Al(acac)I2 adsorbed on Al/Co-terminated CoAl(110), acac: acetylacetonate
functional: rev-vdW-DF2
remark: this method missed its lab check; an adsorbate has partly split; some starts fell apart, so it may be short-lived
adsorption energy (negative if bound): -3.38 eV
formation energy (against Al(s), CH4(g), H2O(g), HI(g) and H2(g)): -1.97 eV

Y substituting for Ga at the 180° domain wall on (10$\bar{1}$0) in wurtzite GaN, zigzag inversion domain boundary (IDB*), charge state q = 0, one defect per 99 Å² of wall
functional: r²SCAN on r²SCAN+rVV10 geometries
remark: not checked against measurements
binding energy to the wall (positive if they attract): 0.140 eV
size of its energy difference between the two domains: 0.000 eV

monoclinic HfZrO$_4$ (Pc, no. 7), substitutional lanthanum impurity at the zirconium site, polar orthorhombic phase, Hf and Zr in alternate (001) planes, charge +2, spin 3/2, about C1 symmetry, nucleus: Hf with 7 O at 2.02 to 2.32 Å, 5.11 Å from the atom with the most spin
functional: PBEsol on HSE06 geometries
remark: a lower, rearranged state exists; the ground state is unsure; the defect's images may have set the spin's place; the isotropic part lacks core polarization
isotropic ¹⁷⁷Hf hyperfine coupling a: -5.57 MHz
axial ¹⁷⁷Hf hyperfine coupling b (A∥ = a + 2b): -0.30 MHz

MeOH adsorbed on bare Pt(111), coverage 0.94 per nm², intact
functional: r²SCAN+rVV10
deformation energy of the surface: 0.02 eV
deformation energy of the adsorbate: 0.02 eV
interaction energy of the deformed adsorbate and surface: -0.75 eV
nonlocal dispersion term of the adsorption energy: -0.25 eV
zero-point energy change on adsorption: 0.05 eV
highest harmonic wavenumber of the adsorbate: 3690 cm-1

dissociation of adsorbed MoO$_2$(NH$_2$) into adsorbed MoO(NH$_2$) and O on Mo/N-terminated β-Mo$_2$N(001)
functional: harmonic transition-state theory on rev-vdW-DF2
remark: this method missed its lab check on barriers
log10 of the forward rate constant in s⁻¹ (200 °C): 2.6
log10 of the forward rate constant in s⁻¹ (300 °C): 4.4
log10 of the forward rate constant in s⁻¹ (400 °C): 5.7
log10 of the backward rate constant in s⁻¹ (300 °C, per site at unit coverages): 6.7

hexagonal La2O3 (P-3m1), Al on La's site next to interstitial O, in its lowest form at each charge
functional: r2SCAN
remark: not checked against measurements
relaxation volume (charge -2, Fermi level at the valence band top): 3.3 Å³
relaxation volume (charge -2, Fermi level at the conduction band bottom): 2.7 Å³
slope of the formation energy with tensile biaxial strain in the (001) plane (charge -2, Fermi level at the valence band top): 34 meV/%
slope of the formation energy with tensile strain under uniaxial stress along [100] (charge -2, Fermi level at the valence band top, minimum over orientations): -28 meV/%
slope of the formation energy with tensile strain under uniaxial stress along [100] (charge -2, Fermi level at the valence band top, maximum over orientations): 24 meV/%

bare TiN(100), MoCl5 adsorbed on a full inhibitor layer of ethanol (bound by EtOH → C2H5O* + ½ H2; 6.7 per nm²), 1.78 nm² cell
functional: transition-state theory on rev-vdW-DF2//r²SCAN+rVV10
remark: not checked against measurements; each molecule is taken to wait as the bound ion; the adsorbed precursor is ionized, so this holds only at about one per cell; with estimated vibrations
Arrhenius activation energy of molecular desorption (400 °C): 1.08 eV
log10 of the rate constant of molecular desorption in s⁻¹ (250 °C): 6.4
log10 of the rate constant of molecular desorption in s⁻¹ (400 °C): 8.7
log10 of the rate constant of molecular desorption in s⁻¹ (550 °C): 10.2

monoclinic HfO2 (P21/c), interstitial Ta, net spin 0 μB at charge +3 and 1 μB at charge +2
functional: DD-r²SCAN
remark: the spin is unsure; a lower electronic state was found; such values missed their lab check
emission width at 0 K (electron capture at charge +3): 0.48 eV

bare NiSi(010), in the setting Pnma, whose b is the shortest axis, Cl atom (bonded to Sn, and to Ni of the surface) of intact adsorbed SnCl4, coverage 0.89 per nm²
functional: PBEsol ΔSCF on r²SCAN+rVV10 geometries
remark: its lab check passed, but had no case like this; the thin slab distorts; the surface is metastable, as it has a lower form; partly dissociated, with a bond stretched by over 18%; at best metastable, as a reacted form is lower
core-level Cl 2p3/2 binding energy (from the Fermi level, calibrated to one measured line): 198.58 eV

As in place of one Co atom 4.0 Å below the ferromagnetic Co(0001) surface
functional: rev-vdW-DF2
remark: this method missed its lab check on pure metals
substitution energy (As taken from gaseous AsH3 minus 3/2 H2, Co returned to ferromagnetic solid Co): -0.79 eV

(112) slab of tetragonal WSi$_2$ with one N atom substituted at the W site 5.1 Å below its Si-terminated surface, N displaced from the lattice site after relaxation
functional: BEEF-vdW on rescaled rev-vdW-DF2 geometries
remark: the same calculation in rev-vdW-DF2 missed its lab check on pure metals
substitution energy (N taken from gaseous NH3 minus 3/2 H2, W returned to solid W): 4.73 eV

non-crystalline Si$_4$O$_5$N$_2$, reaction Si-N + HF → Si-F + H-N of one molecule with one Si-N bond, one typical site, r(Si–N) = 1.71 Å, CN of attacked Si = 1 O + 3 N, CN of leaving N = 3 Si, θ(Si–N–Si) = 113°, 119° from the reacting bond
functional: PBE0-D3(BJ) on r²SCAN+rVV10 geometries
remark: a learned potential made the glass; the attacked bond doesn't fully break
calculated gap of the cell at Γ (at the transition state): 6.61 eV
calculated gap of the cell at Γ (in the product): 6.41 eV

interstitially incorporated P in amorphous WN, optimized from starting points in the largest free-volume pockets, avg. over sites
functional: r2SCAN
remark: a learned potential made the glass
Bader charge of P (at the easiest hop's saddle): -0.08 e
Bader volume of P (at the easiest hop's saddle): 15.1 Å³
magnetic moment of P (at the easiest hop's saddle): 0.0 μB
distance from P to its nearest atom (at the easiest hop's saddle): 2.15 Å

Co3 cluster on H-terminated Si(110) (one H per top Si atom), lowest-energy motif found, surface reactions not excluded
functional: r²SCAN+rVV10
remark: this method missed its lab check; it reacts with the surface, and a lower structure may well be missing
binding energy per atom against isolated adatoms (positive if bound): 0.60 eV
binding energy per atom against free atoms (positive if bound): 3.55 eV

pristine W(110), WCl5 adsorbed on a full inhibitor layer of (dimethylamino)trimethylsilane (bound by SiMe3(NMe2) → SiC5H14N* + ½ H2; 2.0 per nm²), less one molecule per cell,, cell footprint 1.48 nm²
functional: transition-state theory on optB88-vdW//r²SCAN+rVV10
remark: not checked against measurements; with estimated vibrations
Arrhenius activation energy of molecular desorption (400 °C): 6.05 eV
log10 of the rate constant of molecular desorption in s⁻¹ (250 °C): -40.8
log10 of the rate constant of molecular desorption in s⁻¹ (400 °C): -27.7
log10 of the rate constant of molecular desorption in s⁻¹ (550 °C): -19.5

electron-induced dipolar dissociation of gaseous HfH$_2$ into H⁻ and HfH⁺
functional: PBE0-D3(BJ)//ωB97X-D3(BJ)
remark: not checked against measurements
thermochemical threshold energy at 0 K: 9.08 eV

Li–Fe pair (neutral atoms, isolated), lowest electronic state found, classical scattering, repulsive part of the potential, Fe projectile on a stationary Li target, lab-frame energy
functional: scalar-relativistic r²SCAN
remark: not checked against measurements
nuclear stopping cross section (at 905 eV): 258 eV Å²
nuclear stopping cross section (at 2714 eV): 389 eV Å²
nuclear stopping cross section (at 9047 eV): 530 eV Å²
nuclear stopping cross section (at 27140 eV): 602 eV Å²

MoOCl$_2$* dissociation to MoCl$_2$* + O* at the (110) surface of molybdenum
functional: harmonic transition-state theory on rev-vdW-DF2
remark: this method missed its lab check on barriers; the saddle has no imaginary mode on a rigid slab
log10 of the forward rate constant in s⁻¹ (200 °C): 10.3
log10 of the forward rate constant in s⁻¹ (300 °C): 10.6
log10 of the forward rate constant in s⁻¹ (400 °C): 10.9
log10 of the backward rate constant in s⁻¹ (300 °C, per site at unit coverages): 4.5

amorphous InGaZnO4 (cooled at 270 K/ps), In atom (bonded to 6 O; to 5 O without the defect; 2.73 Å from the defect) at interstitial H (charge -1; as a hydroxyl; nearest metals In at 2.7 Å, In at 2.8 Å, Ga at 3.2 Å, In at 3.5 Å and Zn at 3.5 Å)
functional: HSE06 on r²SCAN geometries
remark: such values missed their lab check, which had only other elements; a learned potential made the glass; it may ionize in a larger cell; metals trap two of the electrons, and in HSE06 such forms are almost never as stable as charge +1
quadrupole coupling C_Q of ¹¹⁵In: 239 MHz

amorphous In-Ga-Zn oxide (In:Ga:Zn = 2:1:3), In atom (neighbours O at 2.05, 2.09, 2.16, 2.32 and 2.39 Å; nearest metal Zn at 2.77 Å; 2.05 Å from the defect) at an O vacancy (charge +1; the missing O was bonded to 3 In and 1 Zn; nearest metals Zn at 1.9 Å, In at 2.1 Å, In at 2.6 Å, In at 2.6 Å and In at 3.2 Å)
functional: r2SCAN
remark: a learned potential made the glass; it may ionize in a larger cell; this form is never the stable one in HSE06
net s spin on the atom (in its PAW sphere): 0.040 electrons
net p spin on the atom (in its PAW sphere): 0.063 electrons
net d spin on the atom (in its PAW sphere): 0.015 electrons

cubic Sr$_4$Bi$_3$ (I$\bar{4}$3d, no. 220), cell and coordinates from the r²SCAN meta-GGA
functional: r²SCAN + Boltzmann transport with a constant relaxation time
remark: this method missed its lab check on Hall coefficients for a constant mean free path; without dispersion, so weakly bound layers or chains may lie too far apart
ordinary weak-field Hall coefficient at 295 K (negative if electron-like): 39.0 ×10⁻¹⁰ m³/C

tetragonal TiAl$_3$ (I4/mmm, no. 139), solute Mn atoms, rich limits from the elemental reference phases or the onset of spontaneous vacancy formation, neglecting secondary compound phases
functional: RPBE on r²SCAN geometries
remark: the same calculation in r2SCAN missed its lab check; this route is in doubt
equilibrium activation energy of diffusion by Al vacancies, from its most stable site (Ti-rich): 2.52 eV
equilibrium activation energy of diffusion by Al vacancies, from its most stable site (Al-rich): 4.44 eV

tetragonal (P42/nmc) ZrO2 with Ga on 6.25% of the cation sites and compensating vacancies on 1.56% of the O sites, clamped to the polar phase's (001) plane at -1% biaxial strain, in its own lowest orientation, one quasi-random Zr30Ga2O63 cell
functional: PBEsol
remark: not checked against measurements
mean optical permittivity: 5.48

InGaZnO$_4$ (space group R3m) with 6.25% Al substitution on the In sublattice (7.7×10²⁰ cm⁻³), layered Ga/Zn ordering, periodically repeated neutral impurities, r2SCAN lattice of the pure host crystal, spin-orbit coupling not included
functional: r2SCAN
remark: not checked against measurements
dopant scattering potential for electrons (rms matrix element times cell volume, between states 0.60 Å⁻¹ apart and 1.09 eV from the band edge): 47 eV Å³